Compound	Symmetry	System	Method	E_f [eV]
Hf3CuZn8	Cm	neutral Zn vacancy (site 1 of 4), 36-atom cell, from the pure elements	PET-OMAD-S (machine-learned potential)	0.85